Crystal; Symmetry; System; Functional; Remark; Result
face-centered cubic Ar; -; under 8 GPa; HSE06+D3; doubtful; directional harmonic mean hole mass ⟨1/m_h*⟩⁻¹ 1.343 m_e
SnAl2ZnN4; No. 6; -; r2SCAN; -; "directional harmonic mean hole mass ⟨1/m_h*⟩⁻¹ 0.605 m_e; G_VRH 93.58 GPa; VRH Young's modulus 238.8 GPa; Hill-averaged Poisson ratio 0.276; polycrystalline longitudinal sound velocity 7.684 km s⁻¹"
Li2MgSiSe4; No. 121; -; PBEsol; -; "directional harmonic mean hole mass ⟨1/m_h*⟩⁻¹ 1.188 m_e; G_VRH 14.05 GPa; VRH Young's modulus 37.51 GPa; C11 54.67 GPa; C12 37.42 GPa"
MgSnPb2Te4; No. 12; -; PBEsol; -; directional harmonic mean hole mass ⟨1/m_h*⟩⁻¹ 0.138 m_e